Simulation summary

cubic Ti4Mn4VFe3Al4 in P-43m / DFT (r2SCAN) (remark: doubtful) / density of states within about 0.4 eV of the Fermi energy 0.691 states/eV per atom / degree of spin polarisation around E_F -17.67 % / largest local spin magnetic moment μ_spin 3.260 μ_B
trigonal LaScPt2Ge2 in P-3m1, (10-10) surface plane, 3.8 Å film / DFT (r2SCAN) (remark: doubtful: it includes the strain energy of another functional's geometry) / surface energy σ 1.68 J m-2
rhombohedral monostrontium ruthenate in R-3m / MS1 / calculated E_g 0.00 eV; vs experiment: SrRuO3 (phase not stated): band gap = 0 eV (metallic, no gap)
B4PAsSb2 in R3m, (11-20) surface, 3.5 Å film / hybrid DFT (HSE06) / conduction band minimum below the vacuum level 3.83 eV
In3Al4AsSb6 in R3m, neutral In vacancy (next to 1 As and 3 Sb), 42-atom cell / r2SCAN+D3(BJ) (remark: doubtful: the moment doesn't fit the electron count, so bands are partly filled on this k-mesh) / total magnetization of the cell 0.723 μ_B / largest local spin magnetic moment μ_spin 0.188 μ_B
trigonal IrGe4 in P3_121, Sb substitutional on Ir (SbIr), 1 in 6 / hybrid DFT (HSE06) / density of states within about 0.4 eV of the Fermi energy 0.242 states/eV per atom
tetragonal BaFeP in P4/nmm, neutral Ba vacancy defect (VBa), 24-atom cell / DFT (PBEsol) / density of states within about 0.4 eV of the Fermi energy 0.838 states/eV per atom
PbKF2Br in C2/c, rubidium incorporated on the potassium sublattice, 1 of 6 replaced / DFT (LDA) / energy of substitution 0.10 eV
tetragonal LaIr4B4 in P4_2/n, P substitutional on B (PB), 1 in 16 / r2SCAN+SOC (remark: doubtful: it includes the strain energy of another functional's geometry) / energy of substitution 0.54 eV
orthorhombic LaAuZn2Si in Imm2 / DFT (PBEsol) / density of states within about 0.2 eV of the Fermi energy 0.359 states/eV per atom / modulus of rigidity (Hill average) 47.53 GPa / Young's modulus (Voigt–Reuss–Hill average) 123.4 GPa / Poisson's ratio from the Hill-averaged bulk and shear moduli 0.298 / speed of sound (longitudinal, polycrystalline) 4.347 km s⁻¹ / aggregate shear-wave velocity V_S 2.332 km s⁻¹
monoclinic SrAuSbTe3 in P2_1/m, (0 1 0) surface plane, 8.8 Å film / HSE12 / VBM depth below vacuum 5.09 eV
trigonal LaGa2SiGe in P3m1 / PET-OMat-S (machine-learned potential) / ΔE_mix vs. P-3m1 LaGa2Ge2 and P-3m1 LaGa2Si2 -0.516 meV per atom
Ba2Cd2Sb3 in C2/m, In substituting for Cd (site 1 of 2), 1 in 8 / PBEsol+D3(BJ) / calculated E_LUMO − E_HOMO 0.000 eV
rhombohedral Ag6Cu in R-3, neutral interstitial N atom (N_i), 28-atom cell, Cu-rich / DFT (r2SCAN) / ΔE_f 2.66 eV
hexagonal moly disilicide, Cd substitutional on Mo (CdMo), 1 in 9 / DFT (r2SCAN) / lattice parameter along the a axis 4.645 Å / c 6.611 Å / average distance from the impurity site to the 10 nearest atoms 2.723 Å / relative change in volume per atom 3.202 %
alpha-La2W2O9, Sc substitutional on W (ScW) (5-fold site), 1 in 4 / r2SCAN0 / calculated E_LUMO − E_HOMO 3.394 eV / total magnetization of the cell 3 μ_B / largest local spin magnetic moment μ_spin 0.847 μ_B
TiIr2RhAl4 in R-3m / DFT (PBEsol) (remark: not the ground state) / formation energy per atom -0.82 eV per atom
Sc5Ag4Al in P4/mmm, neutral Al vacancy, 40-atom cell, from the pure elements / PET-MAD-S 1.6 (machine-learned potential) / ΔE_f 1.64 eV
MgCu2SiSe4 in I-42m, (100) surface, 11.3 Å film / DFT (PBEsol) / surface energy σ 0.74 J m-2
Zn2InAl2, (100) thin film, about 10 Å thick (on the ordered crystal's own axes), with Mg for the outermost In / DFT (PBEsol) / WF 4.39 eV
hexagonal Y2ScGa6 in P6/mmm / MACE-MPA-0 (machine-learned potential) (remark: doubtful: the cell is unstable against strain in DFT) / K_0 67 GPa
L10 FeNi in P4/mmm / MACE-MPA-0 (machine-learned potential) (remark: doubtful: the cell and its end members may not have kept one structure) / enthalpy of mixing ΔH_mix with respect to pure Fm-3m nickel and Fm-3m iron -110.2 meV per atom
orthorhombic MgCu2O3 in Pmmn, Sb substitutional on Mg (SbMg), 1 in 8 / DFT (LDA) (remark: doubtful: it includes the strain energy of another functional's geometry) / energy of substitution 4.19 eV
D4-ordered silver antimony ditelluride, (1 1 0) surface plane, 6.0 Å film / DFT (PBEsol) / surface energy σ 0.27 J m-2